Calculated properties

When Hf2ZrO (Cc) is calculated with r2SCAN, the heat of formation is -1.48 eV/atom.

When CsMo3As3 (P6_3/m) is calculated with r2SCAN, the heat of formation is -0.28 eV/atom.

When Ti3SnO8 (Cmmm) is calculated with r²SCAN+U, the heat of formation is -2.94 eV/atom.

When CsAgSn15Te15 (P1) is calculated with r²SCAN+rVV10, the heat of formation is -0.28 eV/atom.

When Hf2Zr7InC8Sb (P-6m2) is calculated with r2SCAN, the heat of formation is -0.94 eV/atom.

We ran r2SCAN on V5Ga3O (P6_3/mcm) and found that its heat of formation is -0.69 eV/atom.

When WFe4Pb2 (Ibam) is calculated with r2SCAN, the heat of formation is 0.52 eV/atom.

We ran r2SCAN on BaZn2AsN (Cmcm) and found that its heat of formation is -0.53 eV/atom.